Calculations on YGa5N6 in P2/m with PBEsol yield a cell volume per atom of 10.3 A^3/atom.